At the transition-state theory on PBEsol with r2SCAN+rVV10's prefactor level, a single Hf adatom at a close-packed step of W(110) (remark: the same calculation in r2SCAN+rVV10 missed its lab check on barriers; the prefactor is assumed, and may be tenfold off) shows a per-path rate constant for interlayer exchange down the step at 25 °C of 5e-16 s⁻¹, a per-path rate constant for interlayer exchange down the step at 100 °C of 1.6e-10 s⁻¹, a per-path rate constant for interlayer exchange down the step at 250 °C of 0.00032 s⁻¹ and a per-path rate constant for interlayer exchange down the step at 400 °C of 0.96 s⁻¹.

At the LC-ωPBE-D3(BJ)/SMD//B3LYP-D4 with no outer waters level, the aqueous conversion of [Au(C2H6NO)(H2O)2]²⁺ (square planar, singlet, ligand bound by 1 alcohol O and 1 amine N) to [Au(C2H7NO)(OH)(H2O)2]²⁺ (square planar, singlet, ligand bound by 1 amine N, protonated at alcohol O) (balanced by liquid water; ligand, in any protonation state: ethanolamine) (remark: not checked against measurements) shows a change in standard Gibbs free energy at 25 °C of 11.6 kJ/mol.

At the HSE06 level, HfO2/GaN(0001) interface with a nearby nitrogen vacancy (6.2 Å inside GaN from its N-polar (000-1) interface with HfO2 (interface 2), bonded to 4 Ga) (remark: one site in one model; a metastable level; this method missed its lab check) shows a Franck–Condon (vertical) charge transition level, +2 → +1, above the GaN valence band edge of 1.47 eV, a relaxation energy after the vertical transition from charge +2 to +1 of 0.97 eV, a Franck–Condon (vertical) charge transition level, +1 → +2, above the GaN valence band edge of -0.34 eV, a relaxation energy after the vertical transition from charge +1 to +2 of 0.85 eV and a ΔQ (+2/+1) of 3.7 amu^½ Å.

According to r2SCAN, an In atom (bonded to 5 O; 3.44 Å from the defect) at an O vacancy with one H 3.7 Å away (charge -1; as H on metal; the missing O was bonded to 4 In; the metals nearest to the vacant site are Ga at 1.7 Å, In at 1.7 Å, In at 1.8 Å, In at 3.2 Å and Zn at 3.6 Å) in amorphous In-Ga-Zn oxide (In:Ga:Zn = 4:1:1) (remark: such values missed their lab check, which had only other elements; a learned potential made the glass; it may ionize in a larger cell; metals trap two of the electrons, and in HSE06 such forms are almost never as stable as charge +1) has a ¹¹⁵In quadrupolar coupling constant C_Q of 169 MHz and an asymmetry parameter of the nuclear quadrupole interaction of 0.71.

According to ωB97M-V//ωB97X-D3(BJ), the gas-phase formation of WO(OOH)F3 and HF from WOF4 and H2O2 by protonolysis (remark: this method missed its lab check on transition metals' reaction enthalpies) has a ΔH_rxn at 298 K of 12.9 kJ/mol, a ΔG_rxn (100 °C, 1 bar) of 18.6 kJ/mol, a ΔG_rxn (200 °C, 1 bar) of 19.9 kJ/mol, a ΔG_rxn (300 °C, 1 bar) of 21.0 kJ/mol and a ΔG_rxn (400 °C, 1 bar) of 21.9 kJ/mol.

According to r2SCAN, (Li, Ta)-codoped AlN in the rocksalt structure (16.7% and 16.7% of cation sites, respectively) (stress-free, Al32Li8Ta8N48 SQS supercell, one configuration) (remark: the same calculation in r2SCAN+rVV10 missed its lab check) has an energy above the wurtzite phase of 23.6 meV per formula unit.

At the ωB97M-V/SMD//B3LYP-D4 level, Si–Si oxidation by ClO⁻(aq) in silicon modeled as the SiH2F-SiH3 cluster (1 M etchant, +3 explicit H2O, multi-step oxidation) (remark: this method missed its lab check; the change with temperature is unreliable; rough, as its top isn't a saddle; only the oxidant's O transfer was searched, and its Cl transfer may be much faster) shows a Gibbs free energy of activation ΔG‡ at 80 °C for the greatest climb from the reactants or any previously reached minimum of 50.9 kJ/mol and a common logarithm of the transition-state theory (TST) rate per bond per second in 1 molar etchant at 80 °C of 5.3.

At the r2SCAN level, the Al3Sc(111)/N-terminated TiN(111) coincidence interface with an interstitial C atom (lowest-energy interstitial site, 1 solute per 0.87 nm², 1:4 surface-cell coincidence, twist 0°, TiN strain -3.4% and -3.4%) (remark: not checked against measurements; an idealized interface, with no sites tried inside the TiN) shows a ΔE_seg (bulk interstitial reference in Al3Sc, negative = segregation favored) of -0.12 eV.